## tetragonal At4Cs2I2Te [No. 139]
r²SCAN+rVV10 results
density: 5.92 g/cm³
energy above competing phases: 1 meV/atom

## orthorhombic Al2BaS4 [No. 66]
DFT (PBE) results
density: 2.89 g/cm³
energy above competing phases: -61 meV/atom
cohesive energy: 4.51 eV/atom

## tetragonal Cl4CuGa [No. 82]
DFT (PBE) results
density: 2.64 g/cm³
cohesive energy: 2.93 eV/atom

## orthorhombic ordered Sn0.5Ge0.5S [No. 31]
r²SCAN+rVV10 results
density: 4.67 g/cm³
energy above competing phases: 24 meV/atom
cohesive energy: 3.81 eV/atom

## triclinic C4Cl8N2 [No. 2]
r²SCAN+D4 results
density: 2.00 g/cm³
energy above competing phases: 138 meV/atom

## Cs2ZnSn4 [P2/c]
DFT (PBE) results
density: 4.03 g/cm³
energy above competing phases: 20 meV/atom
cohesive energy: 2.38 eV/atom

## orthorhombic BaNaSb [No. 62]
r²SCAN+rVV10 results
density: 4.53 g/cm³
cohesive energy: 3.12 eV/atom

## tetragonal CoO2 [No. 122]
r²SCAN+U results
density: 2.65 g/cm³

## chalcopyrite LiInTe2 [I-42d]
r²SCAN+rVV10 results
density: 4.79 g/cm³
energy above competing phases: -46 meV/atom
cohesive energy: 3.07 eV/atom
experiment: density = 4.87 g/cm³ (tetragonal)

## orthorhombic I2OPb2 [No. 72]
r²SCAN+rVV10 results
density: 7.17 g/cm³
energy above competing phases: 29 meV/atom
cohesive energy: 3.36 eV/atom

## AcPo [Pm-3m]
DFT (PBE) results
density: 9.99 g/cm³
cohesive energy: 4.17 eV/atom
states at Fermi level: 0.87 per eV per atom

## tetragonal BeCaLi2N2 [No. 113]
DFT (r2SCAN) results
density: 2.08 g/cm³
cohesive energy: 3.95 eV/atom

## LiAlVF6 [P312]
r²SCAN+U results
density: 3.63 g/cm³

## CdPdCl4 [P-421m]
r²SCAN+rVV10 results
density: 4.09 g/cm³
energy above competing phases: 67 meV/atom
cohesive energy: 2.84 eV/atom

## triclinic FGaO4S [No. 1]
r²SCAN+rVV10 results
density: 3.62 g/cm³
energy above competing phases: 39 meV/atom
cohesive energy: 4.51 eV/atom

## orthorhombic AuBiCa2 [No. 63]
DFT (PBE) results
density: 7.15 g/cm³
energy above competing phases: 57 meV/atom
cohesive energy: 3.13 eV/atom
states at Fermi level: 0.31 per eV per atom